{"compound": "As3Ga2In", "space_group": "Imm2", "system": "(100) slab, film thickness 6.1 Å", "method": "DFT-LDA", "ionisation energy [eV]": 5.2}
{"compound": "B1 CHf", "system": "(110) slab, film thickness 8.2 Å", "method": "DFT (PBE)", "density of electronic states g(E) within roughly 0.2 eV on either side of the Fermi level [states/eV per atom]": 0.423}
{"compound": "FeMnNi2", "space_group": "I-4m2", "system": "(100) slab, film thickness 5.2 Å", "method": "DFT (PBE)", "remark": "not the ground state", "magnetization M [μ_B/atom]": 1.9}
{"compound": "As5Ga4In2P", "space_group": "Pm", "method": "SevenNet-l3i5 (machine-learned potential)", "V/N [Å3/atom]": 25}
{"compound": "quartz (O2Si)", "space_group": "P3221", "system": "(0001) slab, film thickness 7.3 Å", "method": "rigid-ion Morse (force field)", "surface formation energy [J m⁻²]": 2.6, "measured": "O2Si (quartz, P3121): mean surface energy 0.78 J/m² (powder)"}
{"compound": "NZr", "space_group": "P63/mmc", "system": "neutral oxygen at an interstitial site, 36-atom host supercell", "method": "DFT (PBEsol)", "density of electronic states g(E) within roughly 0.4 eV on either side of the Fermi level [states/eV per atom]": 0.268}
{"compound": "S4Se2Zr3", "space_group": "C2/m", "system": "free-standing 2D crystal, 2-layer stack", "method": "PBE0@PBE", "ionisation energy [eV]": 6.7}
{"compound": "ordered In0.5Ga0.5S0.5Te0.5", "system": "free-standing 2D crystal", "method": "PBEsol+D3(BJ)", "calculated electronic band gap [eV]": 0.0}
{"compound": "Cs2F6Si", "space_group": "Fm-3m", "system": "antimony substituting for silicon, 1/4 substitution", "method": "PBE+D3", "remark": "doubtful: it includes the strain energy of another functional's geometry", "ΔE_sub [eV]": 5.7}
{"compound": "O2Ti", "space_group": "C2221", "system": "hydrogen substituting for oxygen (site 3 of 3), 1/24 substitution", "method": "DFT (PBE)", "lattice parameter along the a axis [Å]": 5.962, "unit cell dimension b [Å]": 10.22, "length of lattice vector c [Å]": 9.702, "doped-site bond distance d_avg, averaged over the 2 nearest neighbours [Å]": 1.824, "volume change per atom [%]": -0.004}
{"compound": "Zr5Al2C3", "space_group": "R-3m", "system": "neutral Al-on-Zr antisite (site 1 of 3), 30-atom cell", "method": "DFT (PBEsol)", "density of electronic states g(E) within roughly 0.4 eV on either side of the Fermi level [states/eV per atom]": 0.355}
{"compound": "ordered In0.25Ga0.25Al0.5Sb", "space_group": "R3m", "system": "(11-20) slab, film thickness 4.4 Å", "method": "PET-MAD-S 1.6 (machine-learned potential)", "surface formation energy [J m⁻²]": 0.5}
{"compound": "Cs3KPb2O6", "space_group": "Pm", "method": "PBE+D3", "electron effective mass m* [m_e]": 0.45}
{"compound": "GeN6Si2Zn3", "space_group": "P31m", "system": "(10-10) slab, film thickness 14.0 Å", "method": "r²SCAN+D3(BJ)", "calculated smallest direct gap [eV]": 0.742}
{"compound": "RhCoPt2", "space_group": "C2/m", "method": "DFT (PBEsol)", "density of electronic states g(E) within roughly 0.2 eV on either side of the Fermi level [states/eV per atom]": 1.420, "mean Fermi velocity ⟨v_F⟩ [10⁵ m/s]": 2.992, "spin polarisation near the Fermi level [%]": -13.69, "maximum site-projected spin moment [μB]": 1.978}
{"compound": "AlGeLa", "space_group": "I41md", "system": "(110) slab, film thickness 6.2 Å", "method": "DFT (PBE)", "mean distance to the closest neighbouring atom [Å]": 2.696, "height difference between the highest and lowest nuclei in the film [Å]": 4.481, "minimum atomic pair distance r_min [Å]": 2.472}
{"compound": "wurtzite BP", "space_group": "P63mc", "system": "(10-10) surface, 11.1 Å film", "method": "DFT (PBE)", "electron affinity χ [eV]": 4.5}
{"compound": "Hf3Ge2", "space_group": "P4/mbm", "system": "Zr substituting for Hf (4-fold site), 8.33% Zr", "method": "DFT (PBE)", "density of electronic states g(E) within roughly 0.4 eV on either side of the Fermi level [states/eV per atom]": 0.631}
{"compound": "CdMg2O6Zn3", "space_group": "Cm", "method": "SevenNet-l3i5 (machine-learned potential)", "V/N [Å3/atom]": 13}
{"compound": "ordered Sn0.25Ge0.75", "space_group": "P-4m2", "system": "neutral germanium-on-tin antisite, 32-atom supercell, Sn-rich conditions", "method": "DFT (PBEsol)", "remark": "doubtful: it includes the strain energy of another functional's geometry", "ΔE_f [eV]": 0.0}
{"compound": "CdGeP2", "space_group": "R3m", "system": "In substituting for Ge, 1 in 7", "method": "DFT-LDA", "remark": "doubtful: it includes the strain energy of another functional's geometry", "ΔE_sub [eV]": -0.6}
{"compound": "rock-salt SrS", "space_group": "Fm-3m", "system": "(001) surface, 11.8 Å film", "method": "DFT (PBEsol)", "electron affinity χ [eV]": 2.2}
{"compound": "NbSSe", "space_group": "R3m", "method": "rev-vdW-DF2", "calculated electronic band gap [eV]": 0.0}
{"compound": "NbCo2", "space_group": "Fd-3m", "system": "V substituting for Nb, 1 in 8", "method": "DFT (PBEsol)", "remark": "doubtful", "net magnetic moment of the simulation cell (spin only) [μB]": 0.848}
{"compound": "orthorhombic GeMgN2", "system": "(100) slab, film thickness 5.5 Å", "method": "DFT-LDA", "mean distance to the closest neighbouring atom [Å]": 1.813, "height difference between the highest and lowest nuclei in the film [Å]": 3.712, "minimum atomic pair distance r_min [Å]": 1.753}
{"compound": "CoMnSi", "space_group": "Pnma", "system": "(001) slab, film thickness 10.2 Å", "method": "DFT (PBEsol)", "mean distance to the closest neighbouring atom [Å]": 2.296, "height difference between the highest and lowest nuclei in the film [Å]": 8.976, "minimum atomic pair distance r_min [Å]": 2.206}
{"compound": "Cd4CsP3", "space_group": "R-3m", "system": "(11-20) slab, film thickness 8.7 Å", "method": "r²SCAN+D3(BJ)-ATM", "calculated electronic band gap [eV]": 0.8}
{"compound": "AuNiSn2", "space_group": "P-3m1", "method": "DFT (r2SCAN)", "density of electronic states g(E) within roughly 0.2 eV on either side of the Fermi level [states/eV per atom]": 0.457, "mean Fermi velocity ⟨v_F⟩ [10⁵ m/s]": 7.361}
{"compound": "GeSi11", "space_group": "Cm", "system": "neutral missing silicon atom (site 1 of 11), 36-atom host supercell", "method": "DFT (PBEsol)", "maximum site-projected spin moment [μB]": 0.000}
{"compound": "GeSiN2O", "space_group": "Cm", "system": "(010) surface, 7.5 Å film", "method": "DFT (PBE)", "ionisation energy [eV]": 6.4}
{"compound": "N3NbTaV", "space_group": "Amm2", "system": "carbon substituting for nitrogen (next to 2 Ta and 4 V), doped with 16.7% carbon", "method": "DFT (PBE)", "remark": "doubtful", "density of electronic states g(E) within roughly 0.4 eV on either side of the Fermi level [states/eV per atom]": 0.327}
{"compound": "Ru", "space_group": "Fm-3m", "system": "(001) surface, 3.8 Å film", "method": "DFT (PBE)", "density of electronic states g(E) within roughly 0.2 eV on either side of the Fermi level [states/eV per atom]": 1.898}